Computed values

Crystal  Symmetry  System  Method  Remark  Result
scandium trialuminide  -  loosely packed step along the [11-2] direction on the (111) facet, L12 structure, unreconstructed, one layer high, from the vicinal (132) surface with terraces 5.8 Å wide, lowest-energy edge termination in PBEsol at midway chemical potentials, whose least coordinated atom is Sc with 6 neighbours, with 0.33 more Sc atoms per period than the crystal and its terraces would have, for the Sc atom with 11 neighbours within 3.46 Å  DFT-PBEsol  -  z − z_bulk (z along the outward normal of the vicinal surface) 0.01 Å; mean signed deviation of bond lengths from their bulk values 0.3 %; centroid of the occupied d-projected DOS with respect to EF -1.68 eV
the gas-phase dissociative electron attachment e⁻ + Zn(dmae)2 → Zn(dmae) + dmae⁻  -  dmae: 2-dimethylaminoethoxo  ωB97M-V//ωB97X-D3(BJ)  not checked against measurements  0 K thermochemical limit for the reaction 2.53 eV
short-circuited Pt(001)/PbTiO3(001)/Pt(001) capacitor with a tetragonal P4mm film  -  13 cation planes thick, ending in PbO, fcc Pt strained to fit the film, abrupt single-domain model, at the interface that the polarization points toward  r²SCAN+rVV10  not checked against measurements  interlayer spacing between the last cation layer of the film and the first electrode layer 2.68 Å; Δz_buckling (first electrode layer) 0.05 Å; net Bader charge on the half of the electrode adjacent to the interface -2.08 e/nm²; avg. Bader charge, outermost film O -1.16 e; z(outermost O) − z(outermost cations) in the film (z pointing outward) -0.46 Å
fluorinated anatase TiO2 (101) slab with 10.3 F atoms per square nanometre  -  reaction Ti(acac)3* + F* + Hacac(g) → Ti(acac)4* + HF(g) at a top Ti atom (originally bonded to 4 O and 2 F), 1.16 nm^2 surface supercell  ωB97M-V//r²SCAN+rVV10  not checked against measurements; a state may be metastable; crowded by its periodic images  ΔE of ligand uptake 0.67 eV
3R-indium monoselenide  -  interstitial Ta atom  r²SCAN+rVV10 with HSE06 band edges  a lower state may be missing  minimum stable charge state -1 e
zinc(II) selenide  F-43m, No. 216  shear displacement of 1/2[1-10] across the (111) slip plane, on the shuffle plane  DFT (r2SCAN)  not checked against measurements  γus (normal relaxation only) 866 mJ/m²; position of the unstable stacking fault as a fraction of the slip vector (normal relaxation only) 0.5; ideal shear strength (atoms relaxed only normal to the slip plane) 7.25 GPa
OH-terminated amorphous Al2O3 (7.2 OH nm⁻²)  -  reaction [C2H3O2]* + MoOCl4 → Cl* + [C2H3O2]MoOCl3* at a full inhibitor layer of acetic acid (bound by AcOH + OH* → C2H3O2* + H2O; 5.4 per nm²), simulation cell cross-section 1.11 nm²  rev-vdW-DF2//r²SCAN+rVV10  not checked against measurements; an unconfirmed saddle; one patch of a glass that a learned potential made; other bonds change too; the reference layer relaxed to a lower form; the slab has a lower form  apparent activation energy relative to the separated reactants 1.31 eV; energy barrier with respect to the adsorbed state 2.00 eV
SiBr4 + SiCl2 → SiBr3SiBrCl2 (insertion, gas phase)  -  -  ωB97M-V//ωB97X-D3(BJ)  this method missed its lab check on activation energies  enthalpy of activation at 298 K (singlet pathway, from separated reactants) 44.7 kJ/mol
a free-standing (010) film of 8 cation layers cut from polar orthorhombic (Pmn21) HfO2  -  indexed on a 3.4 × 5.1 × 3.8 Å cell, bare  HSE06 on r²SCAN+rVV10 geometries  not checked against measurements; it may have no barrier to the lower form; only metastable; the k-mesh can miss a band edge  EA (bulk band edge, mean of both faces) 3.21 eV
amorphous InGaZnO4 cooled from the melt at 3 K/ps  -  Zn atom (bonded to 5 O at 2.00 to 2.30 Å), melt-quench model no. 8, without defects  HSE06 on r²SCAN geometries  such values missed their lab check; a learned potential made the glass  zinc-67 quadrupolar coupling C_Q -21.1 MHz
amorphous In-Ga-Zn oxide (In:Ga:Zn = 2:1:2)  -  O atom (bonded to 1 In and 2 Ga at 1.86 to 2.35 Å), defect-free, quenched sample 2  HSE06 on r²SCAN geometries  such values missed their lab check; a learned potential made the glass  NQCC C_Q for ¹⁷O -2.93 MHz
polar orthorhombic (Pca21) HfO2 with 25% Zr on the cation sites, the dopants filling adjacent cation planes in turn, normal to the a axis  -  zero stress, Hf24Zr8O64 supercell, homogeneous switching with the polar and spacer layers exchanging roles  DFT-PBEsol  not checked against measurements  reaction energy of polarization switching, E_final − E_initial, without dopant rearrangement 0.0 meV per formula unit; half of the polarisation reversal 2P_s along the c-axis 54.5 μC/cm²
gas-phase SnH(CF3) fragmentation yielding SnH and CF3  -  -  r²SCAN-D4//ωB97X-D3(BJ)  not checked against measurements  bond dissociation energy at 0 K 2.16 eV
P-doped amorphous SiO2 (PSG) with eight Si atoms for every P atom (simulation cell Si32P4O74)  -  one Kr atom, lowest-energy site in one cell, centered 3.08 Å from the nearest atom of the pristine glass, shortest contact Kr–O 3.18 Å  r²SCAN+rVV10  not checked against measurements; the glass is a bond-switching model  insertion energy (from the gas phase, negative when bound) -0.26 eV; zero-point energy correction to the solution energy 0.01 eV
the reaction Al(N(CH3)2)(acac)* → Al(acac)* + N(CH3)2* on Al/Co-terminated CoAl(110)  -  acac: acetylacetonate  harmonic transition-state theory on r²SCAN+rVV10//rev-vdW-DF2  the same calculation in rev-vdW-DF2 missed its lab check on barriers; the slab's lower magnetic state isn't used  lg(k_fwd/s⁻¹) at 200 °C 4.6; lg(k_fwd/s⁻¹) at 300 °C 6.1; lg(k_fwd/s⁻¹) at 400 °C 7.0; log10 of the reverse reaction rate per site in s⁻¹ at unit coverages and 300 °C 7.9
C  Fd-3m  As on C's site next to O on C's site, in its lowest form at each charge  hybrid DFT (HSE06)  -  trace of the relaxation volume tensor for q = +1, EF at the VBM 12.2 Å3; V_rel (q = +1, EF = CBM) 13.1 Å3; lower bound over defect orientations of the formation energy change per unit tensile biaxial strain in the (001) plane, charge +1, Fermi level at VBM -794 meV/%; (dE_f/dε_∥)_max over orientations, (001) biaxial strain, tension positive, q = +1, EF = E_VBM -303 meV/%; strain derivative of the defect formation energy for uniaxial stress along [110] (tensile strain positive), charge state +1, EF at the VBM, minimum over defect orientations -486 meV/%; max. dE_f/dε over orientations (uniaxial stress ∥ [110], tensile ε > 0, q = +1, EF = E_VBM) -37 meV/%